According to LAK on r2SCAN geometries, an O atom (bonded to 2 In, 1 Ga and 1 Zn; 3.55 Å from the defect) at interstitial H (charge -1; as H on metal; nearest metals Ga at 1.6 Å, Zn at 1.8 Å, Ga at 2.9 Å, In at 3.0 Å and Ga at 3.2 Å) in amorphous InGaZnO₄ (a-InGaZnO₄) (remark: such values missed their lab check; a learned potential made the glass; usually not the lowest form at this charge) has an oxygen-17 quadrupolar coupling C_Q of -4.01 MHz.
According to r2SCAN+rVV10, the reaction O-H* + Ru(C6H6)(chd) → O-Ru(C6H6)(chd·H)* (Ru(C6H6)(chd) = (benzene)(1,3-cyclohexadiene)ruthenium) at a full inhibitor layer of (dimethylamino)trimethylsilane (bound by SiMe3(NMe2) + H* → SiC3H9* + C2H7N; 2.8 per nm²), less one molecule per cell, on amorphous SiO₂ with 4.1 OH per 100 Å² of surface (1.45 nm² cell) (remark: not checked against measurements; one patch of a glass that a learned potential made; the slab has a lower form) has a ΔE_rxn (separated reactants → adsorbed products) of -0.07 eV.